DFT results

Ti6Nb3NiPd2 in Cmmm, +3.38% shear strain between [100] and [001]
functional: hybrid DFT (HSE06)
density of electronic states g(E) within roughly 0.4 eV on either side of the Fermi level: 0.744 states/eV per atom
elastic strain energy: 3.790 meV atom⁻¹
τ_shear: 2.213 GPa